Simulation summary

HSE run on Zn3SSe2 [I-4m2], (100) facet, 7.8 Å thick film finished: mean nearest-neighbour (NN) spacing = 2.357 Å, distance between the top and bottom atomic planes of the slab = 6.344 Å, shortest nearest-neighbor distance = 2.291 Å
r²SCAN run on CaScSe2 [R-3m], (11-20) surface, 7.9 Å film finished: mean nearest-neighbour (NN) spacing = 2.706 Å, distance between the top and bottom atomic planes of the slab = 6.206 Å, shortest nearest-neighbor distance = 2.586 Å
HSE run on rhombohedral ZrPbO3 [R3c] (remark: doubtful: two programs disagree under PBEsol) finished: mean nearest-neighbour (NN) spacing = 2.110 Å
r²SCAN run on Co2SrSb2 [I4/mmm], (101) facet, 8.0 Å thick film finished: mean nearest-neighbour (NN) spacing = 2.631 Å, distance between the top and bottom atomic planes of the slab = 7.911 Å, shortest nearest-neighbor distance = 2.490 Å
r2SCAN+D3(BJ) run on CoNbTe2 [Cmce], atomically thin sheet, 2 layers thick finished: mean nearest-neighbour (NN) spacing = 2.532 Å, separation of the outermost nuclei along the surface normal = 12.00 Å, average layer-to-layer distance = 7.326 Å
HSE run on Cd4HgSeTe4 [Imm2], (100) surface, 4.5 Å film finished: mean nearest-neighbour (NN) spacing = 2.696 Å, distance between the top and bottom atomic planes of the slab = 3.044 Å, shortest nearest-neighbor distance = 2.589 Å
r²SCAN run on Ni5Pd2Co [Immm], (001) facet, 7.5 Å thick film finished: mean nearest-neighbour (NN) spacing = 2.454 Å, distance between the top and bottom atomic planes of the slab = 6.867 Å, shortest nearest-neighbor distance = 2.428 Å
r²SCAN run on AlRu2Mo [P4/mmm], (110) facet, 8.4 Å thick film finished: mean nearest-neighbour (NN) spacing = 2.557 Å, distance between the top and bottom atomic planes of the slab = 6.684 Å, shortest nearest-neighbor distance = 2.513 Å
r²SCAN run on NiRuMo [P2_1/m], (010) facet, 6.3 Å thick film finished: mean nearest-neighbour (NN) spacing = 2.526 Å, distance between the top and bottom atomic planes of the slab = 4.114 Å, shortest nearest-neighbor distance = 2.506 Å
GGA-PBEsol run on CuCoRu [P-3m1], (10-10) facet, 4.5 Å thick film finished: mean nearest-neighbour (NN) spacing = 2.390 Å, distance between the top and bottom atomic planes of the slab = 3.385 Å, shortest nearest-neighbor distance = 2.298 Å
HSE run on AlB3N4 [R3m], (11-20) facet, 6.7 Å thick film finished: mean nearest-neighbour (NN) spacing = 1.543 Å, distance between the top and bottom atomic planes of the slab = 6.035 Å, shortest nearest-neighbor distance = 1.436 Å
r²SCAN run on Ag7Cu3 [Amm2], (010) surface, 4.0 Å film finished: mean nearest-neighbour (NN) spacing = 2.614 Å, distance between the top and bottom atomic planes of the slab = 2.821 Å, shortest nearest-neighbor distance = 2.380 Å
r²SCAN run on CuSc3 [Immm], (010) facet, 4.8 Å thick film finished: mean nearest-neighbour (NN) spacing = 2.647 Å, distance between the top and bottom atomic planes of the slab = 2.491 Å, shortest nearest-neighbor distance = 2.543 Å
r²SCAN run on SnPtMg2 [P4/mmm], (110) facet, 6.6 Å thick film finished: mean nearest-neighbour (NN) spacing = 2.807 Å, distance between the top and bottom atomic planes of the slab = 4.833 Å, shortest nearest-neighbor distance = 2.595 Å
r²SCAN run on Sc6Sb5Se [C2/m], (010) facet, 18.3 Å thick film finished: mean nearest-neighbour (NN) spacing = 2.853 Å, distance between the top and bottom atomic planes of the slab = 16.85 Å, shortest nearest-neighbor distance = 2.677 Å
r²SCAN run on Ni5Ru4V4 [I4/m], (101) facet, 10.4 Å thick film finished: mean nearest-neighbour (NN) spacing = 2.366 Å, distance between the top and bottom atomic planes of the slab = 9.693 Å, shortest nearest-neighbor distance = 2.208 Å
GGA-PBEsol run on ZrO2, (001)-oriented film, thickness ~8 Å, S replacing the outermost O atoms finished: mean nearest-neighbour (NN) spacing = 2.139 Å, separation of the outermost nuclei along the surface normal = 8.238 Å, minimum distance d_min from a substitution site to any atom in the rest of the slab = 2.428 Å
r²SCAN run on AlNiCoNb [F-43m], (110) facet, 6.3 Å thick film finished: mean nearest-neighbour (NN) spacing = 2.497 Å, distance between the top and bottom atomic planes of the slab = 4.225 Å, shortest nearest-neighbor distance = 2.452 Å
r²SCAN run on SnNiSc [Pnma], (100) facet, 9.9 Å thick film finished: mean nearest-neighbour (NN) spacing = 2.591 Å, distance between the top and bottom atomic planes of the slab = 10.10 Å, shortest nearest-neighbor distance = 2.489 Å
HSE run on TaCa2Na3O6 [Fddd], (001) facet, 9.8 Å thick film finished: mean nearest-neighbour (NN) spacing = 2.132 Å, distance between the top and bottom atomic planes of the slab = 8.015 Å, shortest nearest-neighbor distance = 1.949 Å
r²SCAN run on Al3ZnSc2 [P6_3/mmc], (10-10) facet, 4.6 Å thick film finished: mean nearest-neighbour (NN) spacing = 2.741 Å, distance between the top and bottom atomic planes of the slab = 3.497 Å, shortest nearest-neighbor distance = 2.558 Å
r²SCAN run on LaYCu2 [Fm-3m], (110) surface, 9.9 Å film finished: mean nearest-neighbour (NN) spacing = 2.847 Å, distance between the top and bottom atomic planes of the slab = 8.213 Å, shortest nearest-neighbor distance = 2.837 Å
r2SCAN+D3(BJ) run on Zr2Sn3S5Se5 [Cm], sheet, 2 layers finished: mean nearest-neighbour (NN) spacing = 2.602 Å, separation of the outermost nuclei along the surface normal = 9.379 Å, average layer-to-layer distance = 6.124 Å
GGA-PBEsol run on FeHf4, (100)-oriented film, thickness ~12 Å, Zr replacing the outermost Hf atoms finished: mean nearest-neighbour (NN) spacing = 2.633 Å, separation of the outermost nuclei along the surface normal = 10.50 Å, minimum distance d_min from a substitution site to any atom in the rest of the slab = 2.963 Å